crystal	symmetry	theory	net magnetic moment μ [μB/atom]
C2CdNiO6	R-3	TASK	0.20
1T-Se2V	-	r2SCAN+D3(BJ)	0.35
Zr2CrN (zirconium chromium nitride)	R-3m	HSE03	1.06
NiCo3	Pm-3m	LAK	1.63